GaInAu₂O₆ (space group C2/c) by r2SCAN shifted to the HSE06 gap → refractive index at 589 nm (at 3° from c) 2.07, refractive index at 589 nm (along b) 2.64, refractive index at 589 nm (nearly perpendicular to the bc plane) 2.65
Pd₂NiTe₄ (space group C2/m) by r²SCAN → absorption of a small sphere in water (400 to 700 nm) 22 μm²/μm³, absorption of a small sphere in water (700 to 1350 nm) 3.4 μm²/μm³
AuBe12 (space group I4/mmm) by r²SCAN → mean interband ε2 from 800 to 2500 nm 27
Rh₅FeZr₆ (space group Cmmm) by r²SCAN → mean Bader basin volume (Zr) 13.8 Å³, mean Bader basin volume (Fe) 17.6 Å³, mean Bader basin volume (Rh) 22.0 Å³